Computed values

Task: estimate the r2SCAN meta-GGA result for an O atom (bonded to 2 In, 1 Ga and 1 Zn; 3.14 Å from the defect) at an O vacancy holding one H (charge +1; as H on metal; the missing O was bonded to 2 In and 1 Ga; nearest metals In at 2.0 Å, In at 2.4 Å, Ga at 2.4 Å, Ga at 3.2 Å and Zn at 3.5 Å) in amorphous indium gallium zinc oxide with an atomic ratio of In:Ga:Zn = 3:1:2 (remark: not checked against measurements; a learned potential made the glass; without the cell's charged background, about 0.2 eV higher per unit of positive charge; with the core hole its sign may differ).
Answer: initial-state O 1s core-level shift (CLS) from the mean O binding energy in the defect-free film 0.65 eV and initial-state chemical shift of the O 1s XPS binding energy from the same atom's defect-free value 0.14 eV

Q: What does r2SCAN meta-GGA give for an O atom (bonded to 1 In and 2 Ga; 2.61 Å from the defect) at interstitial H (charge +1; as a hydroxyl; nearest metals Ga at 2.4 Å, Ga at 2.4 Å, Ga at 2.7 Å, Ga at 2.8 Å and Ga at 3.0 Å) in amorphous In-Ga oxide (In:Ga = 1:2) (remark: not checked against measurements; a learned potential made the glass; includes a lasting rearrangement of the glass; without the cell's charged background, about 0.2 eV higher per unit of positive charge; with the core hole its sign may differ)?
A: The initial-state O 1s core-level shift (CLS) from the mean O binding energy in the defect-free film is 0.12 eV and the initial-state chemical shift of the O 1s XPS binding energy from the same atom's defect-free value is -0.40 eV.